Computed values

Crystal & Symmetry & Case & Method & Remark & Energy of formation [eV] \\
\hline
Cs$_{2}$HgO$_{2}$ & I4/mmm, #139 & neutral Cs vacancy defect, biaxially strained by -2% in the (001) plane, supercell of 25 atoms, pure-element chemical potentials & GGA-PBE & - & 2.87 \\
chromic sulfide & R$\bar{3}$, #148 & neutral Cr vacancy defect (site 3 of 3), Cr-rich environment, 30 atoms per supercell & GGA-PBEsol & - & 3.01 \\
SnPt3S4Se4 & P2/m & neutral S vacancy (site 2 of 2), 24-atom cell, from the pure elements & GGA-PBE & doubtful: it includes the strain energy of another functional's geometry & 1.77 \\
HfMoCN & P3m1, #156 & neutral C on the N site, 36-atom cell, chemical potentials of the pure elements & PET-OMat-S (machine-learned potential) & - & 1.85 \\
ReMo$_{3}$S$_{8}$ & Pmm2 & neutral S vacancy (site 3 of 4), 24-atom supercell, referenced to the pure elements & PBE+D3(BJ) & - & 3.24 \\
ordered In$_{0.5}$Al$_{1.5}$O$_{3}$ & R3, #146 & neutral Al vacancy defect (site 2 of 3), 40-atom cell, chemical potentials of the pure elements & MACE-MPA-0 (machine-learned potential) & - & 11.24 \\
ordered Hf$_{0.25}$Zr$_{0.25}$Ti$_{0.5}$O$_{2}$ & Pm, #6 & neutral interstitial H, 24-atom cell, chemical potentials of the pure elements & GGA-PBEsol & - & 0.71 \\
HfNbN2 & P3m1 & neutral N vacancy, 36-atom cell, from the pure elements & GGA-PBE & - & 2.78 \\